DFT results

formula  system  method  remark  highest-frequency H vibrational mode (harmonic) [1/cm]  Bader net charge on hydrogen [e]
interstitial H in amorphous InGaZnO4 of low density (5.53 g/cm³)  charge -1, with H bonded to Ga at 1.62 Å, Zn at 2.02 Å, and 2.44 Å from the nearest O  r2SCAN  a learned potential made the glass; this method's wavenumbers just missed their lab check  1686  -0.46